Computed values

RbGaBr2Cl [P-1]
functional: GGA-PBEsol
Hill shear modulus: 3.22 GPa
Young's modulus E in the Hill approximation: 8.52 GPa
maximum zone-centre vibrational frequency of the computational cell: 337.1 cm-1
enthalpy of mixing ΔH_mix from the C2/m end members RbGaCl3 and RbGaBr3: -0.605 meV per atom
Poisson's ratio (Hill): 0.321
longitudinal wave speed cL in a polycrystal: 1.904 km s⁻¹

Cu2GeSiAs4 [I-42m]
functional: PET-MAD-S 1.6 (machine-learned potential)
Hill shear modulus: 33.27 GPa
Young's modulus E in the Hill approximation: 87.13 GPa
elastic stiffness coefficient c11: 98.60 GPa
elastic stiffness coefficient c12: 58.25 GPa
elastic stiffness coefficient c13: 63.02 GPa
elastic stiffness coefficient c33: 126.3 GPa

Ti4MoPd intermetallic [P4/mmm]
functional: MACE-MPA-0 (machine-learned potential)
remark: doubtful: the cell is unstable against strain in DFT
Hill shear modulus: 30.65 GPa
Young's modulus E in the Hill approximation: 85.85 GPa
elastic stiffness coefficient c11: 179.1 GPa
elastic stiffness coefficient c12: 103.7 GPa
elastic stiffness coefficient c13: 130.7 GPa
elastic stiffness coefficient c33: 234.1 GPa

TiCd2 [P4/nmm]
functional: PET-MAD-S 1.6 (machine-learned potential)
Hill shear modulus: 17.62 GPa
Young's modulus E in the Hill approximation: 48.87 GPa
elastic stiffness coefficient c11: 135.2 GPa
elastic stiffness coefficient c12: 38.20 GPa
elastic stiffness coefficient c13: 53.41 GPa
elastic stiffness coefficient c33: 92.17 GPa

CaRu3B2 (calcium ruthenium boride) [P6/mmm]
functional: SevenNet-l3i5 (machine-learned potential)
Hill shear modulus: 78.41 GPa
Young's modulus E in the Hill approximation: 210.2 GPa
elastic stiffness coefficient c11: 287.2 GPa
elastic stiffness coefficient c12: 185.3 GPa
elastic stiffness coefficient c13: 162.1 GPa
elastic stiffness coefficient c33: 394.6 GPa

Ga5B2As4Sb3 [R3m]
functional: SevenNet-l3i5 (machine-learned potential)
Hill shear modulus: 20.87 GPa
Young's modulus E in the Hill approximation: 56.48 GPa
elastic stiffness coefficient c11: 89.27 GPa
elastic stiffness coefficient c12: 52.47 GPa
elastic stiffness coefficient c13: 44.68 GPa
elastic stiffness coefficient c33: 116.1 GPa

Hf4Ge4Se3S [I4mm]
functional: GGA-PBEsol
Hill shear modulus: 82.37 GPa
Young's modulus E in the Hill approximation: 202.7 GPa
maximum zone-centre vibrational frequency of the computational cell: 260.7 cm-1
enthalpy of mixing ΔH_mix from the P4/nmm end members HfGeSe and HfGeS: 9.561 meV per atom
Poisson's ratio (Hill): 0.230
longitudinal wave speed cL in a polycrystal: 4.899 km s⁻¹

La4Hf3ZrGe4 (lanthanum hafnium zirconium germanide) [C2/m]
functional: MACE-MPA-0 (machine-learned potential)
Hill shear modulus: 29.11 GPa
Young's modulus E in the Hill approximation: 74.50 GPa
maximum zone-centre vibrational frequency of the computational cell: 143.5 cm-1
enthalpy of mixing ΔH_mix from the I4/mmm end members LaZrGe and LaHfGe: -0.697 meV per atom
Poisson's ratio (Hill): 0.280
longitudinal wave speed cL in a polycrystal: 3.445 km s⁻¹

Cd2HgZn2Te5 [R3m]
functional: GGA-PBEsol
Hill shear modulus: 16.76 GPa
Young's modulus E in the Hill approximation: 44.60 GPa
elastic stiffness coefficient c11: 66.07 GPa
elastic stiffness coefficient c12: 33.68 GPa
elastic stiffness coefficient c13: 28.58 GPa

Zr3Ni2Ga [P4/mmm]
functional: PET-OMat-S (machine-learned potential)
Hill shear modulus: 31.14 GPa
Young's modulus E in the Hill approximation: 85.91 GPa
elastic stiffness coefficient c11: 144.3 GPa
elastic stiffness coefficient c12: 106.8 GPa
elastic stiffness coefficient c13: 102.0 GPa
elastic stiffness coefficient c33: 158.5 GPa

In5P2As3 [C2]
functional: GGA-PBEsol
Hill shear modulus: 28.41 GPa
Young's modulus E in the Hill approximation: 73.54 GPa
Poisson's ratio (Hill): 0.294
hardness (Vickers, empirical estimate): 4.290 GPa
longitudinal wave speed cL in a polycrystal: 4.293 km s⁻¹
isotropic aggregate VS: 2.318 km s⁻¹

Cs4Cd2SnSi (cesium cadmium tin silicide) [Amm2]
functional: GGA-PBEsol
Hill shear modulus: 5.41 GPa
Young's modulus E in the Hill approximation: 14.26 GPa
Poisson's ratio (Hill): 0.317
longitudinal wave speed cL in a polycrystal: 2.116 km s⁻¹
isotropic aggregate VS: 1.095 km s⁻¹